Simulation summary

When In5CN4 (I4/m) (+0.75% biaxial strain in the (110) plane) is calculated with r2SCAN meta-GGA, the V/N is 13.0 Å^3/atom.